Within r²SCAN, Nb4AuSnB2 (P-6m2) is found to have a resistivity times mean free path along worst axis of 36.0 ×10⁻¹⁶ Ω m².